Simulation summary

Within N12, a (100) slab of In3MgY4 (space group I4/mmm) (7.9 Å thick film) is found to have a work function of 3.41 eV.